compound & space group & functional & remark & formation enthalpy [eV atom⁻¹] \\
\hline
monoclinic yttrium molybdenum sulfide (Y$_5$Mo$_2$S$_{12}$) & No. 12 & LDA & doubtful: it includes the strain energy of another functional's geometry & -1.77 \\